Calculated properties

formula, space group, case, functional, remark, result
MgAl2O4 spinel, Fd-3m, Pb on Al's site, DD-RSH-CAM, "spin-orbit coupling matters here, and is left out; the host's gap may be too wide; this method missed its lab check", charge-state transition level (−/+) referenced to the VBM 5.59 eV; charge-state transition level (−/+) under the CBM 3.65 eV
adjacent substitutional rhenium (on the molybdenum site) and oxygen (on the selenium site) in free-standing monolayer 2H-MoSe2, -, -, DFT-HSE06, such values missed their lab check, charge-state transition level (0/+) referenced to the VBM 1.13 eV; charge-state transition level (0/+) under the CBM 0.85 eV; charge-state transition energy E(+1/0) on the absolute vacuum scale -4.59 eV; charge-state transition level (−/0) referenced to the VBM 2.04 eV; charge-state transition level (−/0) under the CBM -0.06 eV; charge-state transition energy E(0/-1) on the absolute vacuum scale -3.68 eV
Al_Se defect in a free-standing InSe monolayer, -, -, DFT-HSE06, the defect holds the carrier little better than the perfect sheet does; the same atoms are lower as another defect; such values missed their lab check, charge-state transition level (+/2+) referenced to the VBM -0.15 eV; charge-state transition level (+/2+) under the CBM 2.42 eV; charge-state transition energy E(+2/+1) on the absolute vacuum scale -6.59 eV
tetragonal SrTiO3, I4/mcm, "Tc_Ti, net spin 3 μB at charge 0 and 2 μB at charge -1", DD-r2SCAN, depends on the cell's size; may include a distortion of the host itself, charge-state transition level (−/0) referenced to the VBM 3.56 eV; charge-state transition level (−/0) under the CBM 0.19 eV
galena (PbS), Fm-3m, Ge on S's site, DFT-HSE06, "spin-orbit coupling matters here, and is left out; a charge may not be stable; a lower state may be missing; this method missed its lab check", charge-state transition level (−/2+) referenced to the VBM 0.08 eV; charge-state transition level (−/2+) under the CBM 0.72 eV
ordered Sc0.125Al0.875N, Cm, "Pd_Sc, an ordered alloy", DFT-HSE06, less sure for a partly filled d or f shell; the host's gap may be too narrow, charge-state transition level (2−/−) referenced to the VBM 3.64 eV; charge-state transition level (2−/−) under the CBM 1.71 eV; charge-state transition level (3−/2−) referenced to the VBM 4.43 eV; charge-state transition level (3−/2−) under the CBM 0.92 eV
ordered Hf0.5Zr0.5O2, Pc, "La_Zr-La_Hf complex, an ordered alloy, in its lowest form at each charge", DD-r2SCAN, the pair may not be bound; its two charges lie on unlike sites or axes; not checked against measurements, charge-state transition level (2−/0) referenced to the VBM 1.44 eV; rate of change with pressure of ET − EV for the (0/-2) level 2 meV/GPa; ∂(E_CBM − ε(0/-2))/∂P 12 meV/GPa
ordered Ga0.875Al0.125As, F-43m, "Be_Ga, an ordered alloy, on the 4a site with 4 As neighbours at a mean 2.46 Å", HSE06 + a hydrogenic model with r2SCAN's band mass, "spin-orbit coupling matters here, and is left out; not checked against measurements", charge-state transition level (−/0) referenced to the VBM 0.04 eV; charge-state transition level (−/0) under the CBM 1.45 eV